First-principles data

compound, symmetry, system, theory, median velocity of phonons carrying heat along the best-conducting direction [km/s], median heat-carrier lifetime in the most thermally conductive direction [ps]
CsSmCdTe₃ (cesium samarium cadmium telluride), "Cmcm, No. 63", at 300 K, r2SCAN+rVV10, 1.1, 12